compound & system & method & remark & core-level Hf 4f7/2 binding-energy shift (relative to the substrate's own line) [eV] & initial-state part of the Hf 4f7/2 shift (relative to the substrate's own line) [eV] & final-state (screening) part of the Hf 4f7/2 shift (relative to the substrate's own line) [eV] \\
\hline
pristine monoclinic HfO2(001) & surface Hf atom (bonded to 6 O; 0.8 Å below the adsorbate-free surface's top heavy atom) beside intact adsorbed CO, adsorbate coverage of 0.95 per nm² & r²SCAN ΔSCF on r²SCAN+rVV10 geometries & its lab check passed, but had no case like this; the surface is metastable, as it has a lower form; a bond of the surface opens; less sure for a transition metal in a compound & 0.17 & 0.01 & 0.16 \\